Simulation summary

HSE06 predicts that Ag2MnSiSe4 (I-4, tetragonal) has a net spin moment of 0.00 μB/atom.
WC gives Sr2LuFeO6 (Fm-3m, cubic) (remark: not the ground state) a net spin moment of 0.30 μB/atom.